{"formula": "SrMgNi(PO₄)₂", "sg": "P1̄, no. 2", "case": "T/K = 300", "xc": "r2SCAN+U", "median MFP of heat-carrying phonons [nm]": 26, "median group speed of heat-conducting phonon modes [km s⁻¹]": 3.3, "median phonon lifetime (heat-carrying modes) [ps]": 6.5}
{"formula": "zircon-type ScPO4", "sg": "I41/amd", "case": "at 300 K", "xc": "DFT (r2SCAN)", "median MFP of heat-carrying phonons [nm]": 29, "median group speed of heat-conducting phonon modes [km s⁻¹]": 4.5, "median phonon lifetime (heat-carrying modes) [ps]": 5.8}
{"formula": "Mg3CdSe4", "sg": "P-43m", "case": "at 300 K", "xc": "r2SCAN+rVV10", "median MFP of heat-carrying phonons [nm]": 92, "median group speed of heat-conducting phonon modes [km s⁻¹]": 2.1, "median phonon lifetime (heat-carrying modes) [ps]": 42}
{"formula": "ordered Cs₀.₅Li₀.₅Cl", "sg": "C2/c, no. 15", "case": "T/K = 300", "xc": "r2SCAN+rVV10", "median MFP of heat-carrying phonons [nm]": 8.6, "median group speed of heat-conducting phonon modes [km s⁻¹]": 1.5, "median phonon lifetime (heat-carrying modes) [ps]": 4.9}
{"formula": "high-pressure clinoenstatite (MgSiO₃)", "sg": "C2/c, no. 15", "case": "T/K = 300", "xc": "DFT (r2SCAN)", "median MFP of heat-carrying phonons [nm]": 35, "median group speed of heat-conducting phonon modes [km s⁻¹]": 4.9, "median phonon lifetime (heat-carrying modes) [ps]": 6.8}
{"formula": "Cr₄GeTe₈", "sg": "F4̄3m, no. 216", "case": "T/K = 300", "xc": "r2SCAN+rVV10", "median MFP of heat-carrying phonons [nm]": 73, "median group speed of heat-conducting phonon modes [km s⁻¹]": 1.6, "median phonon lifetime (heat-carrying modes) [ps]": 44}
{"formula": "Rb₂GeSi₃O₉", "sg": "P6₃/m, no. 176", "case": "T/K = 600", "xc": "DFT (r2SCAN)", "median MFP of heat-carrying phonons [nm]": 11, "median group speed of heat-conducting phonon modes [km s⁻¹]": 3.1, "median phonon lifetime (heat-carrying modes) [ps]": 4.3}
{"formula": "YSc₃S₆ (yttrium scandium sulfide)", "sg": "P2₁/m, no. 11", "case": "T/K = 300", "xc": "DFT (r2SCAN)", "median MFP of heat-carrying phonons [nm]": 17, "median group speed of heat-conducting phonon modes [km s⁻¹]": 3.0, "median phonon lifetime (heat-carrying modes) [ps]": 5.4}